Computed values

Within RPBE, interstitial O at the asymmetric 61.9° grain boundary (1 -5 5)/(-7 -1 1) (Σ17) in bcc Mo (site ranked 51 of 60 from the most stable by a learned potential, 0.71 solute atoms per nm²) (remark: not checked against measurements) is found to have a segregation energy vs. lowest-energy bulk site in Mo (E_seg < 0: bound) of -0.81 eV.
Within scalar-relativistic LDA, a pair of neutral F and Cs atoms in vacuum (CM-frame energies, classical scattering off the repulsive wall of the lowest electronic state found) (remark: not checked against measurements) is found to have a transport cross-section σ_tr at E = 100 eV of 3.24 Å², a transport cross-section σ_tr at E = 300 eV of 2.02 Å², a transport cross-section σ_tr at E = 1000 eV of 0.994 Å² and a transport cross-section σ_tr at E = 3000 eV of 0.461 Å².
Within CCSD(T)//PBE0-D3(BJ), the gas-phase reaction Al(N(CH3)2)(CH3)2 → Al(N(CH3)2)(CH3) + CH3 (remark: not checked against measurements) is found to have a ΔH_r(T = 298 K) of 347.2 kJ/mol.
A surface Co atom (bonded to H and 9 Co; level with the adsorbate-free surface's top heavy atom; one of 2 alike) beside reacted SiHCl3 (split into Cl2Si (on Co), H (on Co) and Cl (on Co)) on clean Co(0001) (at a coverage of 1.19/nm²) was studied in r2SCAN+rVV10 (remark: other products may be lower), where its r(Co-H) equals 1.82 Å, its shortest Co–Co bond length equals 2.40 Å and its length of the longest cobalt–cobalt bond equals 2.51 Å.
A Zn atom (bonded to 4 O; 2.50 Å from the defect) at interstitial H (charge +1; as a hydroxyl; nearest metals Zn at 2.4 Å, In at 2.5 Å, Zn at 2.5 Å, In at 2.6 Å and In at 2.6 Å) in non-crystalline In–Ga–Zn oxide with [In]:[Ga]:[Zn] = 4:2:3 was studied in LAK on r2SCAN geometries (remark: such values missed their lab check; a learned potential made the glass), where its ⁶⁷Zn C_Q equals 16.9 MHz.
Within transition-state theory on rev-vdW-DF2//r2SCAN+rVV10, H2 adsorbed on clean (100)-oriented TiC surface (1.21 nm² periodic slab, gas held at 10 Pa) (remark: not checked against measurements) is found to have a log10(equilibrium coverage) of the molecularly adsorbed species at 250 °C, as a fraction of sites and with reactions neglected of -8.7.
the gas-phase ion-pair formation e⁻ + Mg(vinyl)Cl → Mg(vinyl)⁺ + Cl⁻ + e⁻ was studied in ωB97M-V//ωB97X-D3(BJ) (remark: not checked against measurements), where its thermochemical threshold E_th(0 K) equals 7.98 eV.
Within r2SCAN meta-GGA, polar orthorhombic (Pca21) ZrO2 with Gd on 6.25% of the cation sites and Ta on 6.25% of the cation sites (stress-free, one quasi-random Zr28Gd2Ta2O64 cell, uniform polarization reversal with oxygen crossing the cation planes, through Pbcm) (remark: not checked against measurements) is found to have a barrier height for polarization switching of 136.0 meV per formula unit, an energy offset of the reversed-polarization state from the starting state, without dopant migration of 0.0 meV per formula unit and a P_s along c (ΔP/2) of 68.1 μC/cm2.
the gas-phase reaction La(iPrCp)3 + NH3 → La(iPrCp)2(NH2) + iPrCpH was studied in transition-state theory on ωB97M(2)//PBE0-D3(BJ) (remark: not checked against measurements; the saddle lies below the separated products; the barrier from the reactants' complex may be much higher), where its common logarithm of the pseudo-unimolecular rate constant in s⁻¹ at 200 °C with the co-reactant at 100 Pa equals -8.6, its common logarithm of the pseudo-unimolecular rate constant in s⁻¹ at 300 °C with the co-reactant at 100 Pa equals -6.6 and its common logarithm of the pseudo-unimolecular rate constant in s⁻¹ at 400 °C with the co-reactant at 100 Pa equals -5.2.
Within CCSD(T)//ωB97X-D3(BJ), the gas-phase dissociative ionization e⁻ + SiH3I → SiH3 + I⁺ + 2 e⁻ (remark: not checked against measurements) is found to have a thermochemical threshold E_th(0 K) of 13.32 eV.
Within r2SCAN meta-GGA, O interstitial in amorphous InGaZnO4 (net charge -1, bond distances: O-Ga 2.02 Å, O-Zn 2.02/2.11 Å) (remark: a learned potential made the glass) is found to have a QTAIM charge of that O atom of -0.95 e.
The band of the O-H stretch of OH bonded to Hf (one mode per cell) at the reacting site after the step Mo(CO)6 → Mo(CO)5* + CO on hydroxylated (-111) surface of monoclinic HfO2 with 2.3 terminal OH/nm² and 2.3 bridging OH/nm² (computational cell 1.3 nm² in area) was studied in r2SCAN+rVV10 (remark: not checked against measurements; the product may have lower forms), where its surface-normal component of the infrared intensity per cell equals 8.2 km/mol.